Simulation summary

Task: estimate the HSE result for CuAg2SbS4 (space group I-42m, no. 121).
Answer: V/N 22.8 A^3/atom